First-principles data

bare Mo(110), reaction C3H9Si* + H2 → C3H10Si + H* at a full inhibitor layer of chlorotrimethylsilane (bound by SiMe3Cl → SiC3H9* + Cl*; 2.0 per nm²), 1.54 nm² cell by rev-vdW-DF2//r²SCAN+rVV10 (remark: r2SCAN+rVV10 missed its lab check on layers' densities and losses) → ΔE_rxn (separated reactants → separated products) 0.42 eV
the reaction TiCpCl3* + AlCl3* → TiCpCl2* + AlCl4* on Al-terminated Al3Ti(110) by r²SCAN+rVV10//rev-vdW-DF2 (remark: this method puts whole depositions too far uphill; may include the slab's own magnetism) → energy of reaction with all species adsorbed separately -0.51 eV
non-crystalline Si3N4 with 4.3 surface NH2 and 4.3 surface NH per square nanometer, reaction [C5H9O2]* + HfCl4 → Cl* + [C5H9O2]HfCl3 at a full inhibitor layer of pivalic acid (bound by tBuCOOH + NH2* → C5H9O2* + NH3; 3.4 per nm²), less one molecule per cell,, cell footprint 1.16 nm² by HSE06-D3(BJ)//r²SCAN+rVV10 (remark: not checked against measurements; its edge-sharing tetrahedra may be unusually reactive; one patch of a glass that a learned potential made; the slab has a lower form) → ΔE_r for forming the adsorbed products from the non-interacting reactants -0.81 eV, ΔE_rxn (separated reactants → separated products) 0.10 eV
H/Si(100)-(2×1) at one H per dimer atom, reaction Si-H* + PH3 → Si-PH2* + H2, cell footprint 1.18 nm² by ωB97M-V//r²SCAN+rVV10 (remark: not checked against measurements) → ΔE_r for forming the adsorbed products from the non-interacting reactants -0.25 eV, ΔE_rxn (separated reactants → separated products) -0.21 eV, byproduct desorption energy, E_des 0.05 eV
a-TiO2 slab with 4.1 surface OH per nm², reaction MoCl5 → MoCl4* + Cl* at a full inhibitor layer of butylphosphonic acid (bound by BuPO3H2 + OH* → PC4H10O3* + H2O; 3.4 per nm²), cell footprint 1.46 nm² by r²SCAN+rVV10 (remark: not checked against measurements; a product has no bond to the surface, and might desorb; a surface atom is drawn up, over an unknown barrier; one patch of a glass that a learned potential made) → ΔE_r for forming the adsorbed products from the non-interacting reactants -0.96 eV
CH3(ads) → CH2(ads) + H(ads) on C54-TiSi2(131) (Si/Ti termination, a < b < c) by optB88-vdW//rev-vdW-DF2 (remark: not checked against measurements) → energy of reaction with all species adsorbed separately 0.06 eV
Nb(CH3)3Cl2* → Nb(CH3)3Cl* + Cl* on the Si-terminated NbSi2(10-12) surface by RPBE//rev-vdW-DF2 (remark: this method puts whole depositions too far uphill) → energy of reaction with all species adsorbed separately -0.93 eV
non-crystalline MgAl2O4, reaction Mg-O + H2O → Mg-OH + H-O of one molecule with one Mg-O bond, at one 2.14 Å bond picked for a low product, with the attacked Mg bonded to 5 O, and the leaving O to 2 Al and 2 Mg at angles of 106°, 116° and 130° to the bond by r²SCAN on r²SCAN+rVV10 geometries (remark: the same calculation in r2SCAN+rVV10 missed its lab check on reaction energies; a learned potential made the glass; other bonds change too; the search is unsure in glasses with a metal; includes a lasting rearrangement of the glass) → ΔE_rxn (vs. free molecule + empty glass, negative = favourable) -0.73 eV
bare Cu(111), reaction Hf(NO3)4 → HfN4O12* (with its ring open) at a full inhibitor layer of butanethiol (bound by BuSH → C4H9S* + ½ H2; 6.1 per nm²), 1.48 nm² cell by r²SCAN+rVV10 (remark: not checked against measurements; a product has no bond to the surface, and might desorb; a surface atom is drawn up, over an unknown barrier) → ΔE_r for forming the adsorbed products from the non-interacting reactants 0.49 eV
bare Pt(111), reaction RuCpEt(CO)2 → Ru(C5H5)(CO)2* + Et* (RuCpEt(CO)2 = dicarbonyl(cyclopentadienyl)(ethyl)ruthenium), 1.07 nm² cell by rev-vdW-DF2//r²SCAN+rVV10 (remark: not checked against measurements; its electronic state is in doubt) → ΔE_r for forming the adsorbed products from the non-interacting reactants -3.11 eV
MoI4* → MoI3* + I* on the Si-terminated Mo3Si(110) surface by rev-vdW-DF2 (remark: this method puts whole depositions too far uphill) → energy of reaction with all species adsorbed separately -0.88 eV
wurtzite CoO(0001) with 5.7 bridging OH per nm² (a model of native cobalt oxide), reaction [C4H9S]* + HfCl4 → Cl* + [C4H9S]HfCl3 at a full inhibitor layer of butanethiol (bound by BuSH + OH* → C4H9S* + H2O; 5.7 per nm²), less one molecule per cell,, cell footprint 1.40 nm² by optB88-vdW//r²SCAN+rVV10 (remark: not checked against measurements; this method nearly closes the oxide's gap) → ΔE_rxn (separated reactants → separated products) 1.41 eV
Ir(PF3)(a) → Ir(a) + PF3(a) on the IrAl(110) surface terminated by both Al and Ir by optB88-vdW//rev-vdW-DF2 (remark: this method puts whole depositions too far uphill) → energy of reaction with all species adsorbed separately 0.08 eV
reaction of a surface-bound acac ligand with one O adatom yielding surface-bound CH3C(O)CHC(CH2)O and OH on the (0001) face of Ru, acac: acetylacetonate by RPBE//rev-vdW-DF2 (remark: not checked against measurements) → energy of reaction with all species adsorbed separately 0.25 eV
the reaction CH3CH(CH3)NH* → CH3CH(CH3)N* + H* on Si-terminated NiSi2(111) by optB88-vdW//rev-vdW-DF2 (remark: not checked against measurements) → energy of reaction with all species adsorbed separately 0.91 eV
densified vitreous SiO2, reaction Si-O + HF → Si-F + H-O of one molecule with one Si-O bond, lowest located in a site search for this bond type by rev-vdW-DF2 on r²SCAN+rVV10 geometries (remark: the same calculation in r2SCAN+rVV10 missed its lab check on reaction energies; the glass is a bond-switching model) → ΔE_rxn (vs. free molecule + empty glass, negative = favourable) -0.86 eV
the reaction C2* → 2 C* on Al-terminated γ-TiAl(110) by r²SCAN+rVV10//rev-vdW-DF2 (remark: not checked against measurements; the slab's lower magnetic state isn't used) → energy of reaction with all species adsorbed separately -0.57 eV
reaction Si3H8* → SiH3SiH2SiH2* + H* on Si-terminated ZrSi2(021) (axes c < a < b) by RPBE//rev-vdW-DF2 (remark: not checked against measurements; a pose with a barely broken bond is lower) → energy of reaction with all species adsorbed separately -1.33 eV
the reaction Al(N(CH3)2)2(Me-amd)* → Al(N(CH3)2)(Me-amd)* + N(CH3)2* on Al/Rh-terminated RhAl(110), Me-amd: N,N'-dimethylacetamidinate by r²SCAN+rVV10//rev-vdW-DF2 (remark: this method puts whole depositions too far uphill) → energy of reaction with all species adsorbed separately -0.26 eV
the reaction CH3C* → CH3* + C* on Si-terminated hexagonal MoSi2(10-11) by RPBE//rev-vdW-DF2 (remark: not checked against measurements) → energy of reaction with all species adsorbed separately -0.09 eV
a-Al2O3 slab with 7.2 surface OH per nm², reaction O-H* + MoCl5 → O-MoCl4* + HCl at a full inhibitor layer of acetylacetone (enol) (bound by Hacac + OH* → C5H7O2* + H2O; 3.6 per nm²), less one molecule per cell,, cell footprint 1.11 nm² by r²SCAN+rVV10 (remark: not checked against measurements; a product has no bond to the surface, and might desorb; a surface atom is drawn up, over an unknown barrier; one patch of a glass that a learned potential made; the slab has a lower form) → ΔE_r for forming the adsorbed products from the non-interacting reactants -1.96 eV, ΔE_rxn (separated reactants → separated products) -1.59 eV
reaction CH4* → CH3* + H* on Al-terminated RuAl(100) precovered with 5.6 CH3 per nm², 1.07 nm² of surface per periodic cell by optB88-vdW//rev-vdW-DF2 (remark: not checked against measurements; the layer rearranges into a higher form than its reference, and a lower one may exist) → energy of reaction with all species adsorbed separately 0.44 eV
amorphous HfO2 with 6.7 OH per nm², reaction O-H* + HfCp(NMe2)3 → O-Hf(C5H5)(NMe2)2* + HNMe2 (HfCp(NMe2)3 = (cyclopentadienyl)tris(dimethylamido)hafnium) at a full inhibitor layer of methanethiol (bound by MeSH + OH* → CH3S* + H2O; 3.3 per nm²), 1.19 nm² cell by rev-vdW-DF2//r²SCAN+rVV10 (remark: not checked against measurements; one patch of a glass that a learned potential made) → ΔE_rxn (separated reactants → separated products) -0.28 eV
bare WC(0001), ending in W, reaction SiMe3(NMe2) → SiC4H12N* + CH3* (SiMe3(NMe2) = (dimethylamino)trimethylsilane), cell footprint 0.88 nm² by RPBE//r²SCAN+rVV10 (remark: not checked against measurements) → energy of the adsorbed products relative to the separated reactants, with surface annealing -0.62 eV